{"compound": "Ru2GeSi", "space_group": "P4/mmm, No. 123", "system": "As-on-Si substitution, 25% As-doped", "method": "r2SCAN", "lattice constant a [Å]": 2.980, "lattice constant c [Å]": 5.976, "mean distance from the doped site to its 8 nearest neighbours [Å]": 2.576, "change in volume per atom [%]": 1.810}
{"compound": "Ga5P2As3", "space_group": "Cm, No. 8", "method": "PBE", "lattice constant a [Å]": 6.919, "lattice constant b [Å]": 3.995, "lattice constant c [Å]": 16.47}
{"compound": "Cr3NiSb4 (chromium nickel antimonide)", "space_group": "P-3m1, No. 164", "system": "As-on-Sb substitution (next to 6 Cr), 6.25% As-doped", "method": "PBEsol", "lattice constant a [Å]": 3.908, "lattice constant c [Å]": 11.13, "mean distance from the doped site to its 6 nearest neighbours [Å]": 2.512, "change in volume per atom [%]": -1.692}
{"compound": "NbC", "system": "(110) film, about 13 Å thick", "method": "PBEsol", "lattice constant a [Å]": 3.145, "lattice constant b [Å]": 4.448, "mean distance to the nearest neighbour [Å]": 2.169, "height between the outermost atoms [Å]": 10.99}
{"compound": "In5P2As3", "space_group": "R3m, No. 160", "method": "PBE", "lattice constant a [Å]": 4.309, "lattice constant c [Å]": 52.78, "density [g/cm³]": 5.054, "mean distance to the nearest neighbour [Å]": 2.619, "shortest distance between two atoms [Å]": 2.584}
{"compound": "Al3InN4 (aluminum indium nitride)", "space_group": "P-43m, No. 215", "method": "r2SCAN", "lattice constant a [Å]": 4.522}
{"compound": "iron(II) selenide (FeSe)", "space_group": "P63/mmc, No. 194", "method": "PBEsol", "lattice constant a [Å]": 3.718, "lattice constant c [Å]": 4.885, "observed": "a = 3.637, c = 5.958 Å (NiAs type)"}
{"compound": "Zr2AlN MAX phase", "system": "B-on-N substitution, 1 of 8 replaced", "method": "PBE", "lattice constant a [Å]": 3.273, "lattice constant c [Å]": 14.45, "mean distance from the doped site to its 6 nearest neighbours [Å]": 2.319, "change in volume per atom [%]": 1.411}
{"compound": "SnGe2Si3N8", "space_group": "Pm, No. 6", "method": "PBEsol", "lattice constant a [Å]": 7.891, "lattice constant b [Å]": 3.048, "lattice constant c [Å]": 7.984}
{"compound": "GeSi3O8", "space_group": "Pmmm, No. 47", "system": "Cl-on-O substitution (site 4 of 4), 4.17% Cl-doped", "method": "PBE", "lattice constant a [Å]": 2.791, "lattice constant b [Å]": 6.293, "lattice constant c [Å]": 6.147, "mean distance from the doped site to its 3 nearest neighbours [Å]": 2.150, "change in volume per atom [%]": 6.303}
{"compound": "BiSbSTe2", "space_group": "R3m", "system": "Pb substituting for Bi, 25% Pb", "method": "PBE+D3(BJ)", "lattice constant a [Å]": 4.182, "lattice constant c [Å]": 29.10, "mean distance from the doped site to its 3 nearest neighbours [Å]": 2.851, "change in volume per atom [%]": -0.482}
{"compound": "Mo", "space_group": "Im-3m", "system": "Ni substituting for Mo, 1 in 32", "method": "PBE", "lattice constant a [Å]": 3.152, "mean distance from the doped site to its 8 nearest neighbours [Å]": 2.744, "change in volume per atom [%]": -0.797}
{"compound": "NbVN2 (niobium vanadium nitride)", "space_group": "Pmm2, No. 25", "system": "Cr-on-vanadium substitution, 1 of 8 replaced", "method": "PBE", "remark": "doubtful", "lattice constant a [Å]": 2.772, "lattice constant b [Å]": 2.865, "lattice constant c [Å]": 4.935, "mean distance from the doped site to its 6 nearest neighbours [Å]": 2.117, "change in volume per atom [%]": -0.337}
{"compound": "sulvanite-type copper tantalum sulfide", "system": "As-on-S substitution, 6.25% As-doped", "method": "r2SCAN", "lattice constant a [Å]": 5.507, "mean distance from the doped site to its 4 nearest neighbours [Å]": 2.441, "change in volume per atom [%]": 0.674}
{"compound": "Sn3ZnO4", "space_group": "Pmm2", "system": "F substituting for O (next to 2 Zn), 1 in 16", "method": "PBE+D3(BJ)", "lattice constant a [Å]": 3.881, "lattice constant b [Å]": 7.508, "lattice constant c [Å]": 4.625, "mean distance from the doped site to its 2 nearest neighbours [Å]": 2.204, "change in volume per atom [%]": -3.253}
{"compound": "AlInGa2O6 (aluminum indium gallium oxide)", "space_group": "R3, No. 146", "method": "r2SCAN", "lattice constant a [Å]": 5.063, "lattice constant c [Å]": 13.63}
{"compound": "Mg2ZnO3", "space_group": "P-6m2", "system": "Cu substituting for Mg (site 2 of 3), 25% Cu", "method": "r2SCAN", "lattice constant a [Å]": 3.496, "lattice constant c [Å]": 12.56, "mean distance from the doped site to its 5 nearest neighbours [Å]": 2.035, "change in volume per atom [%]": -0.038}
{"compound": "ThCr2Si2-type LaPd2As2", "system": "Cu-on-Pd substitution, 1 of 10 replaced", "method": "r2SCAN", "lattice constant a [Å]": 4.311, "lattice constant c [Å]": 10.47, "mean distance from the doped site to its 4 nearest neighbours [Å]": 2.485, "change in volume per atom [%]": -0.527}
{"compound": "gallium(III) phosphide (GaP)", "system": "Te-on-P substitution, 1 of 16 replaced", "method": "PBEsol", "lattice constant a [Å]": 5.473, "mean distance from the doped site to its 4 nearest neighbours [Å]": 2.650, "change in volume per atom [%]": 2.112}
{"compound": "NbTi3C4 (niobium titanium carbide)", "space_group": "R-3m, No. 166", "system": "P-on-C substitution (next to 3 Nb and 3 Ti), 6.25% P-doped", "method": "PBE", "lattice constant a [Å]": 3.129, "lattice constant c [Å]": 30.54, "mean distance from the doped site to its 6 nearest neighbours [Å]": 2.362, "change in volume per atom [%]": 3.038}
{"compound": "W4Ni", "space_group": "Fmmm", "method": "PBEsol", "lattice constant a [Å]": 3.201, "lattice constant b [Å]": 4.324, "lattice constant c [Å]": 21.24, "density [g/cm³]": 17.94, "mean distance to the nearest neighbour [Å]": 2.590, "mean distance from W to its 8 nearest neighbours [Å]": 2.692}
{"compound": "rock salt potassium hydride", "method": "PBEsol", "lattice constant a [Å]": 5.604, "density [g/cm³]": 1.514, "mean distance to the nearest neighbour [Å]": 2.802, "mean distance from K to its 6 nearest neighbours [Å]": 2.802, "observed": "a = 5.71 Å (rock salt), density = 1.47 g/cm³ (B1)"}
{"compound": "AuAgIn", "space_group": "R3m", "method": "PBEsol", "lattice constant a [Å]": 3.086, "lattice constant c [Å]": 20.37, "density [g/cm³]": 12.45, "mean distance to the nearest neighbour [Å]": 2.859, "shortest distance between two atoms [Å]": 2.848}
{"compound": "Rb2Pd3Se4 (rubidium palladium selenide)", "space_group": "Fddd, No. 70", "system": "Fe-on-Pd substitution (site 2 of 2), 1 of 12 replaced", "method": "r2SCAN", "lattice constant a [Å]": 6.412, "lattice constant b [Å]": 11.07, "lattice constant c [Å]": 27.65, "mean distance from the doped site to its 4 nearest neighbours [Å]": 2.392, "change in volume per atom [%]": -0.594}
{"compound": "Pt2Bi3Sb (platinum bismuth antimonide)", "space_group": "R-3, No. 148", "method": "PBEsol", "lattice constant a [Å]": 9.286, "lattice constant c [Å]": 11.85, "density [g/cm³]": 12.82, "mean distance to the nearest neighbour [Å]": 2.740, "shortest distance between two atoms [Å]": 2.729}
{"compound": "Ru2Br3I3", "space_group": "Amm2, No. 38", "system": "Cl-on-I substitution (site 2 of 2), 1 of 12 replaced", "method": "PBE+D3(BJ)", "lattice constant a [Å]": 5.949, "lattice constant b [Å]": 11.49, "lattice constant c [Å]": 6.643, "mean distance from the doped site to its 2 nearest neighbours [Å]": 2.373, "change in volume per atom [%]": -0.797}
{"compound": "TaWS3Te", "space_group": "P3m1, No. 156", "method": "r2SCAN+rVV10", "lattice constant a [Å]": 3.341, "lattice constant c [Å]": 12.71}
{"compound": "HgZnS2", "space_group": "P3m1", "system": "In substituting for Zn, 1 in 9", "method": "r2SCAN", "lattice constant a [Å]": 4.006, "lattice constant c [Å]": 6.682, "mean distance from the doped site to its 4 nearest neighbours [Å]": 2.580, "change in volume per atom [%]": 2.515}
{"compound": "copper gallium disulfide (CuGaS2)", "space_group": "Pmn21, No. 31", "system": "Ge-on-Ga substitution, 25% Ge-doped", "method": "r2SCAN", "lattice constant a [Å]": 3.864, "lattice constant b [Å]": 7.479, "lattice constant c [Å]": 5.325, "mean distance from the doped site to its 4 nearest neighbours [Å]": 2.468, "change in volume per atom [%]": 2.338}
{"compound": "Pb2AlNbO6 (lead aluminum niobium oxide)", "space_group": "Pm, No. 6", "method": "r2SCAN", "lattice constant a [Å]": 3.932, "lattice constant b [Å]": 7.818, "lattice constant c [Å]": 4.003}
{"compound": "HgZnTe2 (mercury zinc telluride)", "space_group": "P63mc, No. 186", "system": "P-on-Te substitution (next to 1 Hg and 3 Zn), 6.25% P-doped", "method": "r2SCAN", "lattice constant a [Å]": 4.412, "lattice constant c [Å]": 14.74, "mean distance from the doped site to its 4 nearest neighbours [Å]": 2.388, "change in volume per atom [%]": -2.701}
{"compound": "Ti5Te4 (titanium telluride)", "space_group": "I4/m, No. 87", "method": "PBE", "lattice constant a [Å]": 10.21, "lattice constant c [Å]": 3.722, "observed": "a = 10.16, c = 3.772 Å (Ti5Te4 type, tI18)"}